Calculated properties

Sm<sub>3</sub>Hg<sub>8</sub> (R-3m, #166) by r²SCAN+rVV10 -> shear modulus 23 GPa, Young's modulus 62 GPa
LaMgAl<sub>3</sub> (I-4m2, #119) by r2SCAN -> shear modulus 42 GPa, Young's modulus 103 GPa
mazorite (Ba<sub>3</sub>(PO<sub>4</sub>)<sub>2</sub>) by r²SCAN+rVV10 -> shear modulus 42 GPa, Young's modulus 108 GPa
Ag<sub>2</sub>FeGeSe<sub>4</sub> (Pmn2<sub>1</sub>, #31) by r2SCAN -> shear modulus 16 GPa, Young's modulus 43 GPa
Zr<sub>3</sub>IrN (Cmcm, #63) by r²SCAN+rVV10 -> shear modulus 84 GPa, Young's modulus 218 GPa
MgMn<sub>6</sub>O<sub>12</sub> (Cc, #9) by r2SCAN -> shear modulus 84 GPa, Young's modulus 205 GPa
GaAl<sub>2</sub>Te<sub>3</sub> (C2/m, #12) by r²SCAN+rVV10 -> shear modulus 14 GPa, Young's modulus 34 GPa
LaCoPO (P4/nmm) by r2SCAN -> shear modulus 58 GPa, Young's modulus 148 GPa
Sc<sub>3</sub>Al<sub>2</sub>B<sub>2</sub> (Cmmm, #65) by r2SCAN -> shear modulus 93 GPa, Young's modulus 218 GPa
Ca<sub>3</sub>Mn<sub>2</sub>WO<sub>9</sub> (P2<sub>1</sub>/c, #14) by r²SCAN+U -> shear modulus 70 GPa, Young's modulus 183 GPa
rock-salt ZrSe (Fm-3m) by r2SCAN -> shear modulus 37 GPa, Young's modulus 100 GPa
orthorhombic MnFeP (Pnma, #62) by r2SCAN -> shear modulus 109 GPa, Young's modulus 274 GPa